Crystal  Symmetry  System  Theory  Remark  Result
cubic InGa3N4  P-43m  [110] axis strained uniaxially by +1%  SevenNet-0 (machine-learned potential)  -  ΔE vs. the undeformed cell 0.775 meV/atom; axial stress under uniaxial loading (tensile positive) 1.936 GPa
NaAsSe2  R-3m  -  DFT (PBEsol)  -  C33 66.17 GPa; C44 25.41 GPa; Poisson's ratio from the Hill-averaged bulk and shear moduli 0.246; aggregate compressional wave velocity VP 4.170 km/s; transverse wave speed cT in a polycrystalline solid 2.421 km/s; θD from elastic constants 282.8 K
Rh2Ru  Immm  on the lattice of Rh2Ni  r2SCAN meta-GGA  -  average nearest-neighbor distance ⟨dNN⟩ 2.591 Å; ⟨d⟩ from the Ru site to its 12 NNs 2.620 Å
orthorhombic Ca2Co2BSi  Immm  -3% (100) biaxial strain  HISS  doubtful  ΔE vs. the undeformed cell 17.43 meV/atom
hexagonal WNb5C6  P-6m2  -  optB88-vdW  -  DOS near EF (about ±0.4 eV) 0.705 states/eV per atom
tetragonal AcSBr  P4/nmm  ε = +2.4% along [001], all other strain components zero  r2SCAN meta-GGA  -  ΔE vs. the undeformed cell 4.863 meV/atom; axial stress under uniaxial loading (tensile positive) 1.980 GPa
tetragonal La5In  P4/mmm  -  r2SCAN meta-GGA  -  mean atomic volume 35.2 Å^3/atom
rhombohedral Pb5C2Ge2Sn  R3m  -  PET-MAD-S 1.6 (machine-learned potential)  without LO-TO splitting  top zone-centre optical mode 468 cm^-1